Computed values

r2SCAN+rVV10 gives an unsupported (112) nanosheet comprising 8 cationic layers of t-ZrO2 (P42/nmc) (indexed on a 3.6 × 3.6 × 5.2 Å cell, with 3 × (O replaced by 2 F) on each face per 37 Å² cell) (remark: not checked against measurements; it may have no barrier to the lower form; only metastable) a surface stress component parallel to the 5.08 Å lattice vector (positive = tensile) of 0.85 N/m, a surface stress σ_s perpendicular to the 5.08 Å cell vector (negative if compressive) of -1.08 N/m and an absolute value of the shear surface stress τ_xy with x parallel to the 5.08 Å lattice vector of 0.56 N/m.